Simulation summary

an m-HfO2 (-111) slab in vacuum (P21/c, 5 cation layers) (added O coverage of 1 per 44 Å² on each face, bound as peroxide) was studied in PBEsol on r2SCAN+rVV10 geometries (remark: not checked against measurements), where its surface energy (mean of both faces, relative to the crystal and free O2 at 0 K) equals 1.23 J/m2, its energy relative to the bulk monoclinic (P21/c) phase and free O2 at 0 K equals 335.0 meV per cation, its energy change from the bare film (per O added as a peroxide, taking up O2, negative if favorable) equals 0.146 eV and its magnitude of the difference between its faces' vacuum levels equals 0.00 eV. a free-standing Hf0.5Zr0.5O2 slab (parent phase: antipolar orthorhombic Pbca, orientation: (010), cation layers: 6) (indexed on a 10.0 × 5.2 × 5.1 Å cell, Hf and Zr in alternate planes, in-plane lattice relaxed, with areas as cut, bare) was studied in PBEsol on r2SCAN+rVV10 geometries (remark: not checked against measurements), where its surface energy (mean of both faces) equals 1.68 J/m2, its energy relative to the bulk monoclinic (P21/c) phase equals 485.4 meV per cation, its energy of the crystal that it was cut from relative to the bulk monoclinic (P21/c) phase equals 40.9 meV per cation and its magnitude of the difference between its faces' vacuum levels equals 0.76 eV. a free-standing (100) film of 6 cation layers cut from polar orthorhombic (Pca21) ZrO2 (polar axis c, with 1 × (3 O replaced by 2 N) on each face per 26 Å² cell) was studied in one-shot HSE06 on r2SCAN+rVV10 orbitals and geometries (remark: not checked against measurements), where its surface energy (mean of both faces, relative to the crystal and free NH3 and H2O at 0 K) equals 4.77 J/m2, its energy relative to the bulk monoclinic (P21/c) phase and free NH3 and H2O at 0 K equals 1339.1 meV per cation, its energy of the crystal that it was cut from relative to the bulk monoclinic (P21/c) phase equals 62.4 meV per cation, its energy change from the bare film (per 3 O replaced by 2 N, taking up NH3 and giving off H2O, negative if favorable) equals 5.456 eV and its change in ionisation energy from the bare film (from the bulk band edge, mean of both faces) equals -0.24 eV.